DFT results

Within r2SCAN, hexagonal TaN (tantalum mononitride) (space group P-6m2, hexagonal) (WC prototype, [10-10] compression, all other stresses zero) is found to have a strain energy (at 0.8% compressive strain) of 1.3 meV/atom, a strain energy (at 2% compressive strain) of 8.4 meV/atom, a strain energy (at 4% compressive strain) of 35.0 meV/atom, a strain energy (at 6% compressive strain) of 82.1 meV/atom, a strain energy (at 8% compressive strain) of 150.6 meV/atom and a strain energy (at 10% compressive strain) of 241.7 meV/atom.
Within CCSD(T)//ωB97X-D3(BJ), gaseous Hf(OH)4 (name: tetrahydroxohafnium) (remark: not checked against measurements) is found to have a vertical ionization energy of 11.25 eV and an adiabatic ionization energy of 10.63 eV.
the gas-phase reaction MoH2Cp2 + cyclo[OSiH2OSiH2OSiH2OSiH2] → MoH(OSiH2OSiH2OSiH2OSiH3)Cp2 (second reactant: a molecular model of a siloxane ring of four Si; surface modeled: silica) was studied in transition-state theory with Eckart tunneling on ωB97M-V//ωB97X-D3(BJ) (remark: not checked against measurements; part of the path wasn't followed, so the barrier may be higher), where its log10 of the rate constant in cm³ molecule⁻¹ s⁻¹ (100 °C, high-pressure limit) equals -44.1, its log10 of the rate constant in cm³ molecule⁻¹ s⁻¹ (200 °C, high-pressure limit) equals -38.2, its log10 of the rate constant in cm³ molecule⁻¹ s⁻¹ (300 °C, high-pressure limit) equals -34.3 and its log10 of the rate constant in cm³ molecule⁻¹ s⁻¹ (400 °C, high-pressure limit) equals -31.5.
Within harmonic transition-state theory on RPBE//rev-vdW-DF2, SiHI* → SiI* + H* on Ni/Si-terminated NiSi(111) (remark: the saddle has no imaginary mode on a rigid slab) is found to have a log10 of the forward rate constant in s⁻¹ (200 °C) of 8.2, a log10 of the forward rate constant in s⁻¹ (300 °C) of 9.0, a log10 of the forward rate constant in s⁻¹ (400 °C) of 9.5 and a log10 of the backward rate constant in s⁻¹ (300 °C, per site at unit coverages) of 1.6.
Within harmonic transition-state theory on r2SCAN+rVV10//rev-vdW-DF2, the decomposition of surface-bound NH3 to surface-bound NH2 and H on Mo(110) with 8.0 coadsorbed O atoms per nm² (slab area 1.12 × 10⁻¹⁴ cm² per cell) (remark: the same calculation in rev-vdW-DF2 missed its lab check on clean surfaces' barriers) is found to have a log10 of the forward rate constant in s⁻¹ (200 °C) of 3.7, a log10 of the forward rate constant in s⁻¹ (300 °C) of 5.2, a log10 of the forward rate constant in s⁻¹ (400 °C) of 6.3 and a log10 of the backward rate constant in s⁻¹ (300 °C, per site at unit coverages) of 1.1.
Mg_{Si} in 4H-silicon carbide (4H structure, charge state -2, at the silicon site coordinated by 4 carbon atoms at 1.88 to 1.89 Å) was studied in r2SCAN, where its Bader charge of C (mean over 4 atoms 2.1 Å from the defect's centre) equals -2.76 e and its Bader charge of Si (mean over 11 atoms 3.1 Å from the defect's centre) equals 2.74 e.
Within r2SCAN+rVV10, hexafluorobutadiene adsorbed on bare Ge(100), with buckled dimers (p(2×2)) (coverage 0.78 × 10¹⁴ cm⁻², molecular state) is found to have a deformation energy of the surface of 0.76 eV, a deformation energy of the adsorbate of 2.67 eV, an interaction energy of the deformed adsorbate and surface of -5.67 eV and a nonlocal dispersion term of the adsorption energy of -0.43 eV.
Within DD-PBE0 on HSE06 geometries, the F_{N}-V_{Ga} associate in GaN (gallium(III) nitride) (defect charge +1, total spin 1, approximate point group Cs) (remark: the ground state is unsure) is found to have a net spin on all the F atoms of 0.00 electrons, a net spin on all the Ga atoms of -0.02 electrons and a net spin on all the N atoms of 2.02 electrons.
an isolated system of one neutral potassium atom and one neutral xenon atom (pair energy minus the sum of the isolated-atom energies, lowest state found) was studied in scalar-relativistic LDA (remark: not checked against measurements), where its interaction energy (0.25 Å apart) equals 10486.5 eV, its interaction energy (0.3 Å apart) equals 6849.3 eV, its interaction energy (0.35 Å apart) equals 4620.3 eV, its interaction energy (0.4 Å apart) equals 3249.0 eV, its interaction energy (0.45 Å apart) equals 2368.9 eV and its interaction energy (0.5 Å apart) equals 1778.2 eV.
the Al(CH3CH(CH2)CH3)2(Me-amd) adsorbate on the (Al,Ni)-terminated NiAl(110) slab (Me-amd: N,N'-dimethylacetamidinate) was studied in rev-vdW-DF2 (remark: this method missed its lab check), where its adsorption energy (negative if bound) equals -1.52 eV and its formation energy (against Al(s), CH4(g), NH3(g) and H2(g)) equals 6.92 eV.
The reaction O-H* + MoCl5 → O-MoCl4* + HCl at a full inhibitor layer of bis(dimethylamino)dimethylsilane (bound by SiMe2(NMe2)2 + 2 H* → SiC4H13N* + C2H7N; 2.0 per nm²), less one molecule per cell, on amorphous WO3 with 4.1 × 10¹⁴ OH/cm² (model of W native oxide) (1.46 nm² of surface per supercell) was studied in rev-vdW-DF2//r2SCAN+rVV10 (remark: not checked against measurements; a product has no bond to the surface, and might desorb; a surface atom is drawn up, over an unknown barrier; one patch of a glass that a learned potential made), where its reaction energy (from the separated reactants to the adsorbed products) equals -1.44 eV and its reaction energy (from the separated reactants to the separated products) equals -1.20 eV.
An O atom (bonded to 2 In and 1 Ga; 3.20 Å from the defect) at interstitial H (charge -1; as a hydroxyl; nearest metals Zn at 2.6 Å, In at 2.7 Å, In at 2.7 Å, In at 2.8 Å and Zn at 3.0 Å) in amorphous InGaZnO_x (In/Ga/Zn molar ratio 2/1/2) was studied in LAK on r2SCAN geometries (remark: such values missed their lab check; a learned potential made the glass; metals trap two of the electrons, and in HSE06 such forms are almost never as stable as charge +1; includes a lasting rearrangement of the glass), where its quadrupole coupling C_Q of ¹⁷O equals 4.94 MHz.
Within a collision-limit estimate on PBE0-D3(BJ), the gas-phase reaction LuI3 → LuI2 + I (remark: not checked against measurements) is found to have a log10 of an upper bound on the high-pressure rate constant in s⁻¹ (200 °C) of -23.0, a log10 of an upper bound on the high-pressure rate constant in s⁻¹ (300 °C) of -16.0 and a log10 of an upper bound on the high-pressure rate constant in s⁻¹ (400 °C) of -11.1.
Within HSE06-D3(BJ)//r2SCAN+rVV10, the reaction O-H* + InMe3 → O-InMe2* + CH4 (InMe3 = trimethylindium) on a-Al2O3 slab with 7.2 surface OH per nm² (1.11 nm² of surface per supercell) (remark: r2SCAN+rVV10 missed its lab check on barriers; one patch of a glass that a learned potential made; the slab has a lower form) is found to have a transition-state energy (relative to the separated reactants) of -0.83 eV.
Within rev-vdW-DF2 with HSE06 band edges, P on N's site in Si2ON2 (space group Cmc21) (with the pure elements as reservoirs) (remark: not converged with the cell's size; not checked against measurements) is found to have a formation energy with Fermi level in mid gap of 3.88 eV and a most stable charge with Fermi level in mid gap of 0.00 e.
Within LDA, wurtzite-type AlN with magnesium substituted on 8.33% and silicon on 8.33% of the cation sites (single-domain (0001) epitaxial film, 0% biaxial strain, alloy modeled by one Al40Mg4Si4N48 SQS) (remark: not checked against measurements) is found to have an elastic constant C11 of 380 GPa, an elastic constant C12 of 140 GPa, an elastic constant C13 of 111 GPa, an elastic constant C33 of 349 GPa and an elastic constant C44 of 111 GPa.
Within PBE0-D3(BJ)//ωB97X-D3(BJ), gaseous Ge(vinyl)3 (name: trivinylgermanium) (remark: not checked against measurements) is found to have a vertical ionization energy of 6.85 eV, an adiabatic ionization energy of 6.13 eV, a vertical electron affinity of 0.96 eV, an adiabatic electron affinity of 1.53 eV and an anion vertical detachment energy of 2.12 eV.
A Si atom (in Cl3Si; bonded to 3 Cl, and to Si of the surface) of reacted SiCl4 (split into Cl3Si (on Si and Ti) and Cl (on Ti)) on TiSi2(001) (Strukturbericht C54, clean surface) (at a coverage of 0.64/nm²) was studied in PBEsol ΔSCF on r2SCAN+rVV10 geometries (remark: its lab check passed, but had no case like this; the thin slab distorts; the surface is metastable, as it has a lower form; other products may be lower), where its core-level Si 2p3/2 binding energy (from the Fermi level, calibrated to one measured line) equals 101.99 eV and its core-level Si 2p3/2 binding-energy shift (relative to the substrate's own line) equals 2.83 eV.
an isolated system of one neutral beryllium atom and one neutral rhenium atom (pair energy minus the sum of the isolated-atom energies, lowest state found) was studied in scalar-relativistic LDA (remark: not checked against measurements; lacks spin-orbit coupling, which matters here), where its interaction energy (1.3 Å apart) equals 7.607 eV, its interaction energy (1.4 Å apart) equals 4.250 eV, its interaction energy (1.5 Å apart) equals 1.927 eV, its interaction energy (1.6 Å apart) equals 0.368 eV, its interaction energy (1.8 Å apart) equals -1.138 eV and its interaction energy (2 Å apart) equals -1.370 eV.
Co_{Si} in Si (silicon) (defect charge of -1) was studied in r2SCAN (remark: rough, as its electronic state depends on the k-points; its structure depends on the supercell's size), where its on-site force constant of Co (softest direction) equals 12.1 eV/Å², its on-site force constant of Co (intermediate direction) equals 12.8 eV/Å² and its on-site force constant of Co (stiffest direction) equals 19.6 eV/Å².
Within rev-vdW-DF2, the loss of one F atom from adsorbed SiF2CH3 to the W(110) surface, leaving SiFCH3* and F* is found to have a Si-F distance in the transition state (breaking bond) of 2.45 Å, a magnitude of the transition state's imaginary frequency (rigid slab) of 142 cm-1, a net Bader charge on the adsorbate in the transition state of -0.78 e and a zero-point correction to the forward barrier of -0.03 eV.
Within r2SCAN+rVV10, a C atom (bonded to H, 2 C and Sc; C-C 1.41 Å, C-Sc 2.49 Å; one of 10 alike) of intact adsorbed ScCp3 on α-cristobalite SiO2(101) surface with 4.9 single silanol groups per nm² (at a coverage of 0.61/nm²) (remark: partly dissociated, with a bond stretched by over 18%) is found to have a bond length C-H of 1.08 Å and a height above the adsorbate-free surface's top heavy atom of 3.5 Å.
A surface Rh atom (bonded to 9 Rh, and to C of the adsorbate; 0.1 Å above the adsorbate-free surface's top heavy atom) beside the adsorbed product of the step RuCp2 → Ru(C5H5)* + C5H5* on bare Rh(111) (coverage 1.01 per nm²) was studied in PBEsol ΔSCF on r2SCAN+rVV10 geometries (remark: its lab check passed, but had no case like this; the product may have lower forms), where its core-level Rh 3d5/2 binding energy (from the Fermi level, calibrated to one measured line) equals 307.00 eV and its core-level Rh 3d5/2 binding-energy shift (relative to the substrate's own line) equals -0.22 eV.
Within LAK, B33 NiHf (space group Cmcm, orthorhombic) (relaxed using the r2SCAN functional, a the shortest axis and b the longest) is found to have a ballistic conductance per area (across the (111) plane) of 0.578 ×10¹⁵ S/m².
Within B2GP-PLYP-D3(BJ)//ωB97X-D3(BJ), the gas-phase dissociative ionization e⁻ + SiCl4(PMe3) → SiCl4⁺ + PMe3 + 2 e⁻ (remark: not checked against measurements) is found to have a thermochemical threshold energy at 0 K of 11.60 eV.
Within HSE06, the V_{O}-V_{Zn} associate in monoclinic InGaZnO4 (IGZO) (space group P2/m, monoclinic) (Ga and Zn ordered in rows, charge +1, spin 1/2, on the O site with 2 Ga and 2 Zn at a mean 1.99 Å, about C1 symmetry, nucleus: In with 6 O at 2.13 to 2.23 Å, 2.22 Å from the atom with the most spin) is found to have a quadrupole coupling eQVzz/h of ¹¹⁵In of 191 MHz, a field-gradient asymmetry η of 0.61, a net spin on the atom (in its Voronoi cell) of -0.006 electrons, a net s spin on the atom (in its PAW sphere) of -0.006 electrons, a net p spin on the atom (in its PAW sphere) of -0.006 electrons and a net d spin on the atom (in its PAW sphere) of 0.003 electrons.
Within ωB97X-D3(BJ), gaseous TiCl3(NEtMe)⁻ (doublet, anion of: trichloro(ethylmethylamido)titanium) is found to have a zero-point energy of 3.093 eV.
Ir_Si-V_Si pair in orthorhombic IrSi (iridium monosilicide) (space group Pnma, orthorhombic) was studied in r2SCAN (remark: this method missed its lab check on diffusion in compounds; the perfect crystal would probably distort at 0 K; the crystal distorts easily, so it may depend on the cell; may not be converged with the cell's size), where its activation energy of diffusion, formation plus migration (along b, stoichiometric crystal at 300 °C) equals 4.04 eV.
An O atom (bonded to 3 In; 3.81 Å from the defect) at an O vacancy (charge +2; the missing O was bonded to 3 In; nearest metals In at 2.2 Å, In at 2.4 Å, In at 2.6 Å, In at 3.2 Å and Zn at 3.3 Å) in amorphous indium zinc oxide with an atomic In:Zn ratio of 2:1 was studied in HSE06 on r2SCAN geometries (remark: such values missed their lab check; a learned potential made the glass), where its quadrupole coupling C_Q of ¹⁷O equals 5.67 MHz.
a free-standing (110) slab of polar orthorhombic (Pca21) HfO2 with 8 cation layers (polar axis: c, adsorbed HCl: 3 per face, cell area: 36 Å²) was studied in r2SCAN+rVV10 (remark: not checked against measurements; some molecules are loosely bound and turn easily; sensitive to the arrangement of H), where its mean bond length of OH bound to 3 cations (at the face with the higher vacuum level) equals 2.24 Å, its mean Bader charge of OH bound to 3 cations (at the face with the higher vacuum level) equals -0.68 e, its mean bond length of H2O bound to 1 cation (at the face with the higher vacuum level) equals 2.16 Å and its mean Bader charge of H2O bound to 1 cation (at the face with the higher vacuum level) equals -0.01 e.
The reaction Hf* + 4 F* + 3 SiI4(g) → Hf vacancy + HfFI3(g) + 3 SiFI3(g) at a top Hf atom (originally bonded to 6 F) on HfF4(100) (1.52 nm² cell) was studied in rev-vdW-DF2//r2SCAN+rVV10 (remark: r2SCAN+rVV10 missed its lab check on which materials etch), where its overall reaction energy per atom removed equals 2.28 eV.
Within transition-state theory on rev-vdW-DF2//r2SCAN+rVV10, the reaction RuO4 → RuO3* + O* at a full inhibitor layer of pyrrole (bound by pyrrole → C4H4N* + ½ H2; 3.9 per nm²), less one molecule per cell, on bare TiN(100) (1.78 nm² cell, gas at 10 Pa) (remark: not checked against measurements; an unconfirmed saddle; the inhibitors move aside, over an unknown barrier; with estimated vibrations) is found to have a log10 of the reaction probability per collision (250 °C) of 0.0.